First-principles data

- parallel-stacked bilayer MoSi2N4 (AbBcBbA BcCaCcB), stacking listed bottom to top, anions in uppercase, under an out-of-plane electric field D/ε0, positive pointing up, fixed atomic positions: DFT (LDA) (remark: not checked against measurements) calculated band gap under an applied electric field of -2 V/nm 1.168 eV, calculated band gap under an applied electric field of -1 V/nm 1.385 eV, calculated band gap under an applied electric field of -0.4 V/nm 1.513 eV, calculated band gap under an applied electric field of 0 V/nm 1.596 eV, calculated band gap under an applied electric field of 0.4 V/nm 1.670 eV, calculated band gap under an applied electric field of 1 V/nm 1.642 eV